GaIn2Ca3 (Cmmm, orthorhombic)
functional: DFT-r2SCAN
density: 4.308 g/cm³
mean distance to the nearest neighbour: 3.219 Å
lattice constant a: 5.352 Å
lattice constant b: 16.06 Å
lattice constant c: 3.764 Å
mean distance from the Ga site to its 14 nearest neighbours: 3.475 Å

BaMgBiF (P4/nmm)
functional: DFT-r2SCAN
remark: doubtful
hole mass (harmonic mean over directions): 0.393 m_e

VTiSi (P4/nmm, tetragonal), +2% uniaxial strain along [100]
functional: DFT-PBEsol
remark: without LO-TO splitting
highest zone-center phonon: 414 cm-1

fluorite CdF2 (Fm-3m), -0.75% uniaxial strain along [111]
functional: evGW@r2SCAN
theoretical band gap: 6.92 eV
experiment: unstrained CdF2 (cubic fluorite, Fm-3m): band gap = 8.0 eV